Calculations on the neutral O vacancy in 15R-barium manganite (site 18h at 0.15 0.85 0.6, O-rich) with r2SCAN+U yield a defect formation energy of 2.5 eV. Calculations on the neutral Ir vacancy in KSbO3-type La3Ir3O11 (Ir-rich) with r²SCAN yield a defect formation energy of 3.5 eV. With r²SCAN, we obtain for the neutral O vacancy in Ca2BiScO6 (P21/c) (site 4e at 0.36 0.2 0.06, O-rich) a defect formation energy of 2.8 eV. Calculations on the neutral Sn vacancy in Sr3Sn2O7 (Cmcm) (Sn-rich) with r²SCAN yield a defect formation energy of 10.1 eV. With r²SCAN, we obtain for a neutral O vacancy in Sr3Ga3SbSi2O14 (P321) (site 6g at 0.09 0.22 0.77, O-rich) a defect formation energy of 4.3 eV. Calculations on the neutral Y vacancy in YBiO2F2 (P-4m2) (Y-rich) with r²SCAN yield a defect formation energy of 10.6 eV. With r²SCAN, we obtain for the neutral Ba vacancy in Ba4La2RuSbO12 (C2/m) (site 4i at 0.37 0 0.12, Ba-rich) a defect formation energy of 7.8 eV. Calculations on the neutral Ta vacancy in Ta3S2 (Aem2) (site 8d at 0.1 0.11 0.25, Ta-rich) with r²SCAN yield a defect formation energy of 4.1 eV. With r²SCAN, we obtain for the neutral Ti vacancy in defect spinel Zn2Ti3O8 (Ti-rich) a defect formation energy of 13.3 eV. With r²SCAN, we obtain for a neutral Al vacancy in CaYPd4Al2 (P-6m2) (Al-rich) a defect formation energy of 2.3 eV. Calculations on the neutral O vacancy in M-gadolinium niobate (site 8f at 0.24 0.47 0.2, O-rich) with r²SCAN yield a defect formation energy of 6.1 eV. With r²SCAN, we obtain for the neutral Y vacancy in Y6MoO12 (R-3) (Y-rich) a defect formation energy of 13.1 eV. With r²SCAN, we obtain for a neutral Nb vacancy in Nb5Te4 (I4/m) (site 8h at 0.31 0.38 0, Nb-rich) a defect formation energy of -0.3 eV. With r²SCAN, we obtain for a neutral N vacancy in Ge2ON2 (Cmc21) (N-rich) a defect formation energy of 3.1 eV. Calculations on the neutral Pt vacancy in CaPtGa2 (Cmcm) (Pt-rich) with r²SCAN yield a defect formation energy of 2.8 eV. With r2SCAN+rVV10, we obtain for a neutral Ge vacancy in HfGeTe4 (Cmc21) (Ge-rich) a defect formation energy of 1.4 eV. With r²SCAN, we obtain for a neutral Tm vacancy in Tm2Ni12P7 (P-6) (site 1d at 1/3 2/3 0.5, Tm-rich) a defect formation energy of 3.9 eV. With r²SCAN, we obtain for the neutral Co vacancy in Sr2Cu2CoO2S2 (I4/mmm) (Co-rich) a defect formation energy of 0.7 eV. With r²SCAN, we obtain for the neutral O vacancy in BiOSe (I4/mmm) (O-rich) a defect formation energy of 3.4 eV. With r²SCAN, we obtain for the neutral Ga vacancy in monoclinic gallium(III) selenide (site 4a at 0 0.09 0, Ga-rich) a defect formation energy of 3.3 eV. With r²SCAN, we obtain for the neutral Ru vacancy in arsenopyrite-type RuSbTe (Ru-rich) a defect formation energy of 2.8 eV. With r2SCAN+U, we obtain for the neutral Cr vacancy in Cr2(PO4)(P2O7) (C2/c) (Cr-rich) a defect formation energy of 11.0 eV. Calculations on a neutral V vacancy in TiV8 (C2/m) (site 4i at 0.33 0 0.01, V-rich) with r²SCAN yield a defect formation energy of 2.4 eV. Calculations on a neutral O vacancy in La4PdO7 (C2/m) (site 4i at 0.37 0 0.3, O-rich) with r²SCAN (remark: Another defect let the crystal relax to a form that is 3 meV per atom lower, so the crystal is unstable at 0 K) yield a defect formation energy of 2.1 eV. With r²SCAN, we obtain for the neutral O vacancy in Ca3SbO6 (R-3) (site 18f at 0.03 0.19 0.4, O-rich) a defect formation energy of -0.3 eV. Calculations on the neutral B vacancy in CrB-type vanadium monoboride (B-rich) with r²SCAN yield a defect formation energy of 3.3 eV. With r2SCAN+rVV10, we obtain for the neutral Al vacancy in YAlC (Cmcm) (Al-rich) a defect formation energy of 3.3 eV. Calculations on a neutral S vacancy in BiIrS (P213) (S-rich) with r²SCAN yield a defect formation energy of 3.3 eV. Calculations on a neutral Se vacancy in MnSeO4 (Pnma) (Se-rich) with r2SCAN+U yield a defect formation energy of 5.7 eV. Calculations on a neutral Mo vacancy in MoFe4Al3 (P4/mmm) (Mo-rich) with r²SCAN (remark: ends as Fe on Mo's site beside a vacancy of Fe) yield a defect formation energy of 1.3 eV. Calculations on the neutral S vacancy in germanium disulfide (P42/nmc) (S-rich) with r2SCAN+rVV10 yield a defect formation energy of 1.6 eV. With r²SCAN, we obtain for the neutral N vacancy in Ti2ZnN MAX phase (N-rich) a defect formation energy of 5.0 eV.